GGA-PBEsol gives a sheet of ZrSnTe4 a DOS near E_F (about ±0.2 eV) of 0.350 states/eV per atom.
r²SCAN predicts that Cd2RuLi (Fm-3m, #225) (constrained to the LiRuGa2 lattice) has a DOS near E_F (about ±0.2 eV) of 0.405 states/eV per atom and a Fermi velocity averaged over the Fermi surface of 5.948 10⁵ m/s.
PBE+D3(BJ) predicts that CdO (Fm-3m) has a DOS near E_F (about ±0.2 eV) of 0.043 states/eV per atom, a modulus of rigidity (Hill average) of 47.37 GPa, a polycrystalline Young's modulus (Hill) of 127.3 GPa, an energy difference ΔE with respect to the zincblende phase of -71.73 meV per atom, a Poisson's ratio from the Hill-averaged bulk and shear moduli of 0.344 and a polycrystalline longitudinal sound velocity of 4.982 km/s.
GGA-PBEsol gives NiPtW (Imm2, #44) (+3.6% shear, axes [001] and [100]) a DOS near E_F (about ±0.2 eV) of 0.580 states/eV per atom, a Fermi velocity averaged over the Fermi surface of 4.561 10⁵ m/s, a strain energy per atom of 4.514 meV per atom and a shear stress σ_s of 2.933 GPa.
optB88-vdW gives HfTiN2 (P-6m2) a DOS near E_F (about ±0.2 eV) of 0.283 states/eV per atom and a Fermi velocity averaged over the Fermi surface of 4.719 10⁵ m/s.
AM05 gives CoMnSeTe (P3m1, #156) (uniaxially strained by +1.5% along [0001]) a DOS near E_F (about ±0.2 eV) of 0.829 states/eV per atom, a Fermi velocity averaged over the Fermi surface of 2.993 10⁵ m/s, a spin polarization near E_F of -13.87 % and a maximum atom-resolved spin moment of 3.308 Bohr magnetons.
rVV10 gives ZrWS2Te2 (P-6m2, #187) a DOS near E_F (about ±0.2 eV) of 0.596 states/eV per atom, a modulus of rigidity (Hill average) of 10.75 GPa, a polycrystalline Young's modulus (Hill) of 29.77 GPa, a C11 of 80.13 GPa, a C12 of 70.45 GPa and a C13 of 16.47 GPa.
WC gives ordered Zr0.5Ti0.5WSi2 (Pm, #6) (-1.5% equibiaxial strain in (001)) a DOS near E_F (about ±0.2 eV) of 0.693 states/eV per atom.
GGA-PBEsol predicts that Pd2Ge (P6_3/mmc, #194) (remark: doubtful: the k-mesh, or the interpolation on it, may be too coarse) has a DOS near E_F (about ±0.2 eV) of 0.518 states/eV per atom.
LAK gives ε-NbN (P6_3/mmc, #194) a DOS near E_F (about ±0.2 eV) of 0.604 states/eV per atom.
GGA-PBE predicts that CaNi2P2 (I4/mmm) (+2.4% uniaxial strain along [001]) has a DOS near E_F (about ±0.2 eV) of 0.456 states/eV per atom, a strain energy per atom of 4.191 meV per atom and a longitudinal stress in uniaxial tension (+) or compression (−) of 3.700 GPa.
LAK predicts that InAgAu3 (P3m1, #156) (+2% equibiaxial strain in (0001)) has a DOS near E_F (about ±0.2 eV) of 0.295 states/eV per atom.
LAK predicts that MoHfSi (Ima2, #46) has a DOS near E_F (about ±0.2 eV) of 0.478 states/eV per atom.
LDA predicts that NaCl-type YSe has a DOS near E_F (about ±0.2 eV) of 0.459 states/eV per atom, a Fermi velocity averaged over the Fermi surface of 9.093 10⁵ m/s, a modulus of rigidity (Hill average) of 39.17 GPa, a polycrystalline Young's modulus (Hill) of 103.4 GPa, a C11 of 241.8 GPa and a C12 of 22.86 GPa.
LDA gives BiTh2N2 (I4/mmm, #139) a DOS near E_F (about ±0.2 eV) of 0.168 states/eV per atom.
GGA-PBE gives Sr2TiRuO6 (P4/mmm) (at 6 GPa) a DOS near E_F (about ±0.2 eV) of 0.334 states/eV per atom.